At the HSE06 ΔSCF level, an O atom (bonded to 2 Si at 1.67 to 1.68 Å with an angle of 120°; 5.9 Å from the defect's centre; 1.0 Å into the amorphous SiO2 from the interface at the Si face (0001) of 4H-SiC) at interstitial H (charge -1; 4.7 Å into the amorphous SiO2 from the interface at the C face (000-1) of 4H-SiC) in a stack of SiO2/4H-SiC (polar faces) (remark: atoms' shifts narrowly missed their lab check; one small model of the interface) shows an O 1s CLS vs. the same atom with the defect absent of -0.51 eV.
According to r2SCAN+rVV10 with HSE06 band edges, a Si_{i} center in hexagonal CdS (remark: a lower state may be missing; the guest may have taken a host atom's site; an unsure finite-size correction) has a ZPL energy for hole capture by the +3 charge state of 1.30 eV and a Franck–Condon relaxation energy on hole trapping by the +3 charge state of 2.04 eV.
At the DFT-r2SCAN level, fluorine incorporated in place of oxygen in the amorphous Ga2O3 network (charge -1, as a fluoride ion, with two electrons trapped near it, with F bonded to Ga at 1.83 Å, Ga at 2.27 Å) (remark: a learned potential made the glass; the ion has left its site, so it's more like an interstitial near a neutral vacancy) shows a highest harmonic vibrational frequency of the defect atoms (host fixed) of 497 1/cm and a Bader charge on that F atom of -0.78 e.
According to DFT (LDA), wurtzite ZnS with Mg on 8.33% of the cation sites (stress-free, one quasi-random Zn44Mg4S48 cell) (remark: not checked against measurements) has a unit-cell dimension a of 3.758 Å and a cell parameter c of 6.166 Å.
At the HSE06 ΔSCF on r2SCAN geometries level, the nearest metal to an H on metal at an O vacancy holding one H (charge +1) in In-Ga-Zn oxide (amorphous, 5:1:3 metal atomic ratio) (remark: not checked against measurements; a learned potential made the glass; without the cell's charged background, about 0.2 eV higher per unit of positive charge; some sites aren't minima in HSE06; some sites include a lasting rearrangement of the glass) shows an average In 3d chemical shift at 6 indium sites from the mean indium binding energy in the defect-free film of 0.26 eV, a lower end of the range of In 3d binding-energy shifts ΔE_b at 6 In sites (zero at the In mean of the film without defects) of -0.08 eV, a ΔBE(In 3d) relative to the In mean in the defect-free film (max of 6 In sites) of 0.86 eV, an In 3d XPS binding energy shift from the indium average of the defect-free film, mean of the 3 sites coordinated to 4 O and 1 H of 0.38 eV and an In 3d XPS binding energy shift from the indium average of the defect-free film, mean of the 3 sites coordinated to 5 O and 1 H of 0.13 eV.
At the transition-state theory on optB88-vdW//r2SCAN+rVV10 level, the reaction Si-H* + Ru(chd)(CO)3 → Si-Ru(CO)3(chd·H)* (Ru(chd)(CO)3 = tricarbonyl(1,3-cyclohexadiene)ruthenium) on Si(100)-(2×1):H with one H per dimer atom (in-plane cell area 1.18 nm², pressure of the gas 10 Pa) (remark: r2SCAN+rVV10 missed its lab check on sticking probabilities; the saddle may be that of another motion; with estimated vibrations) shows an activation energy of the reaction from the adsorbed state, from the local Arrhenius slope at 250 °C of 1.13 eV, a log10 of the forward rate constant from the adsorbed state (s⁻¹) at 250 °C of 2.7, a log10 of the reverse rate constant in s⁻¹ at 250 °C of 4.9 and a log10 of the one-way (forward) rate per site in s⁻¹ at 250 °C, with no reverse reaction of -5.6.
According to RPBE, Cd3In (Pm-3m) (remark: not checked against measurements; the lattice has imaginary phonons at 295 K in one or more functionals) has a total Fermi surface area, summed over both spins of 31.9 Å⁻², a Fermi velocity averaged over the Fermi surface of 13.9 ×10⁵ m/s and a g(E_F), electronic density of states per atom at the Fermi level of 0.381 states/(eV atom).
According to LAK on r2SCAN geometries, a Zn atom (bonded to 4 O; 3.87 Å from the defect) at an O vacancy holding one H (charge -1; as H on metal; the missing O was bonded to 1 In, 1 Ga and 2 Zn; nearest metals Ga at 1.7 Å, Zn at 2.0 Å, Zn at 2.4 Å, In at 3.1 Å and Ga at 3.2 Å) in amorphous InGaZnO4 (remark: such values missed their lab check; a learned potential made the glass; it may ionize in a larger cell; metals trap two of the electrons, and in HSE06 such forms are almost never as stable as charge +1) has a ⁶⁷Zn quadrupole coupling constant (C_Q) of 21.7 MHz.